Calculated properties

Formula  Case  Functional  Remark  Result
c-BN  C–C defect pair (C_{N}–C_{B}), charge +1, spin 1/2, about Cs symmetry, nucleus: B with 3 N at 1.53 to 1.54 Å and 1 C at 1.72 Å, 1.72 Å from the atom with the most spin  r2SCAN on HSE06 geometries  -  ¹¹B quadrupolar coupling constant C_Q 0.57 MHz; spin density integrated over the atom's Voronoi cell 0.070 electrons
4H-SiC  Be–B defect pair (Be_{Si}–B_{Si}), 4H polytype, charge 0, spin 1/2, on the hexagonal site of Si and the hexagonal site of Si, about C1 symmetry, nucleus: B with 4 C at 1.60 to 1.91 Å, part of the defect, 3.54 Å from the atom with the most spin  r2SCAN on HSE06 geometries  the cell is far too small for this state  ¹¹B quadrupolar coupling constant C_Q 1.79 MHz; spin density integrated over the atom's Voronoi cell 0.002 electrons
diamond cubic Si  Te–B defect pair (Te_{Si}–B_{Si}), charge 0, spin 1/2, about Cs symmetry, nucleus: B with 3 Si at 2.07 Å and 1 Te at 2.40 Å, part of the defect, 4.24 Å from the atom with the most spin  DFT-HSE06  the cell is far too small for this state; sensitive to the k-mesh  ¹¹B quadrupolar coupling constant C_Q 2.47 MHz; EFG asymmetry parameter η 0.00; spin density integrated over the atom's Voronoi cell 0.046 electrons; s-orbital spin population in the atom's PAW sphere 0.001 electrons; l = 1 component of the spin population in the atom's PAW sphere 0.019 electrons
zincblende Si0.5Ge0.5  F–B defect pair (F_{i}–B_{Ge}), an ordered alloy, charge -1, spin 1/2, about Cs symmetry, nucleus: B with 4 Si at 2.02 to 2.09 Å, part of the defect, 4.92 Å from the atom with the most spin  r2SCAN on HSE06 geometries  this charge is never the stable one; probably depends on the cell's size  ¹¹B quadrupolar coupling constant C_Q -0.41 MHz; spin density integrated over the atom's Voronoi cell 0.001 electrons